First-principles data

Q: What does PBEsol on r2SCAN geometries give for aluminum vacancy (Va_Al) diffusion in Ti2AlC (space group P63/mmc) (self-diffusion) (remark: not checked against measurements; activation energies built on it missed their lab check)?
A: The migration energy in the (001) plane is 0.85 eV.

Task: estimate the optB86b-vdW on r2SCAN geometries result for vacancy-mediated cobalt diffusion in TiB2 (space group P6/mmm) (on Ti's site, paired with a vacancy of Ti) (remark: not checked against measurements; activation energies built on it missed their lab check).
Answer: migration energy in the (001) plane 4.99 eV, upper-bound activation energy for migration in three dimensions 8.60 eV and highest saddle-point energy for solute jumps, relative to the most stable solute–vacancy pair 2.41 eV

Task: estimate the DFT (r2SCAN) result for vacancy-mediated germanium diffusion in NiAl (space group Pm-3m) (on Al's site, paired with a vacancy of Al) (remark: not checked against measurements; an upper bound; activation energies built on it missed their lab check).
Answer: migration barrier in all three dimensions 2.10 eV and highest saddle-point energy for solute jumps, relative to the most stable solute–vacancy pair 1.58 eV

Q: What does hybrid DFT (HSE06) give for titanium hopping between interstitial positions in diamond (C) (path: the lowest for long-range travel, charge 0)?
A: The diffusion barrier is 1.38 eV.

Task: estimate the DFT (PBEsol) result for diffusion of the Ru vacancy along the Σ9 (221)[1-10] symmetric tilt grain boundary in CsCl-type RuAl (remark: not checked against measurements).
Answer: ΔEm ([1-10]) 1.81 eV, ΔEm ([11-4]) 2.91 eV, lowest-direction migration energy relative to bulk -0.38 eV and migration barrier in the easiest direction minus the bulk's, plus the segregation energy -1.25 eV

Q: What does DFT (PBEsol) give for migration of the Re_Co–Va_Co pair in CaF2-type CoSi2 (path: the lowest for long-range travel) (remark: not checked against measurements)?
A: The diffusion barrier is 2.37 eV, the pressure derivative of the migration barrier, dE_m/dP is 3.9 Å³, the dE_m/dε for in-plane biaxial strain, (001) plane (ε > 0 in tension, min. over orientations) is -162 meV/%, the strain derivative of the migration barrier for biaxial strain in the (001) plane (tensile positive), maximum over orientations is 73 meV/%, the min. dE_m/dε over orientations (uniaxial stress ∥ [100], tensile ε > 0) is -80 meV/% and the upper limit over orientations of the slope of hopping barrier versus tensile strain, uniaxial loading along [100] is 66 meV/%.

Q: What does RPBE on r2SCAN geometries give for vacancy-mediated zinc diffusion in TiC (space group Fm-3m) (on C's site, paired with a vacancy of C) (remark: not checked against measurements; activation energies built on it missed their lab check)?
A: The migration barrier in all three dimensions is 2.62 eV and the highest saddle-point energy for solute jumps, relative to the most stable solute–vacancy pair is 1.52 eV.

Task: estimate the DFT (PBEsol) result for diffusion of the Al vacancy along the coincidence interface of Al3Sc(111) with Ti-terminated TiN(111) (matched at 1:4 surface cells, rotated by 0°, TiN strained by -3.4% and -3.4%) (remark: the same calculation in r2SCAN missed its lab check; an idealized interface).
Answer: ΔEm ([10-1]) 1.09 eV, ΔEm ([-12-1]) 1.09 eV, lowest-direction migration energy relative to bulk 0.10 eV and migration barrier in the easiest direction minus the bulk's, plus the segregation energy 0.27 eV

Q: What does DFT (r2SCAN) give for Si_Ru–V_Ru defect complex in Ru2Si (space group Pnma) (remark: this method missed its lab check on diffusion in compounds; a lower path may exist)?
A: The activation energy for migration along [100] is 1.52 eV, the sum of defect formation energy and migration barrier along a, stoichiometric crystal at 300 °C is 3.74 eV, the migration energy Em (∥ b) is 1.32 eV, the E_f + Em for diffusion along [010], stoichiometric crystal at 300 °C is 3.54 eV, the Em (∥ b) from the lowest metastable minimum on the path is 1.08 eV and the activation energy for migration along [001] is 1.52 eV.

Task: estimate the DFT (PBEsol) result for a vacant vanadium site in VSi2 (space group P6222) (remark: the same calculation in r2SCAN missed its lab check on diffusion in compounds; a lower path may exist).
Answer: basal-plane migration energy 4.85 eV, activation energy for diffusion in the basal plane (formation + migration), stoichiometric crystal at 300 °C 6.95 eV, activation energy for migration along [001] 4.85 eV and c-axis diffusion activation energy Q, E_f + Em, stoichiometric composition at 300 °C 6.95 eV

Task: estimate the DD-r2SCAN result for chlorine hopping between interstitial positions in diamond cubic Si (space group Fd-3m) (path: the lowest for long-range travel, charge +1).
Answer: diffusion barrier 1.90 eV

Q: What does RPBE give for migration of the Al_Nb–Va_Nb pair in Nb (space group Im-3m) (path: the lowest for long-range travel) (remark: an unconfirmed saddle)?
A: The diffusion barrier is 0.66 eV.